{"formula": "Al4ScY3O12", "sg": "#6", "xc": "r2SCAN", "G [GPa]": 125, "E-modulus [GPa]": 313}